When C₁₀H₂₂Cl₂CuN₂ (C2) is calculated with r²SCAN+rVV10, the me* is 33.00 mₑ.
When Th(SeO₃)₂ (Pna2₁) is calculated with DFT-r2SCAN, the distance between the nearest selenium and oxygen atoms is 1.68 angstrom and the distance between the nearest thorium and oxygen atoms is 2.32 angstrom.
We ran r²SCAN+rVV10 on CsKPdTe2 (Imm2) and found that its me* along a is 0.36 mₑ, its me* along b is 0.46 mₑ and its effective electron mass in the c direction is 5.0 mₑ.
We ran r²SCAN+rVV10 on La₇ReBr₁₂ (R-3) and found that its Br 4p electron count per atom (filled states) is 5.3 and its DOS-weighted average of E − EF over occupied Br 4p states is -5.21 eV.